Calculated properties

PBE0-D4//rev-vdW-DF2 predicts that solid Pb(C4H10NS)2 (SMILES of C4H10NS: CN(C)CC[S-]) (molecular crystal, space group P212121, 4 formula units per primitive cell, an ordered model of a disordered crystal) (remark: the same calculation in rev-vdW-DF2 missed its lab check on differences between like compounds) has a static sublimation energy (no vibrations) of 121.8 kJ/mol, a sublimation enthalpy at 298 K of 118.1 kJ/mol and a D4 dispersion part of the static sublimation energy of 113.6 kJ/mol.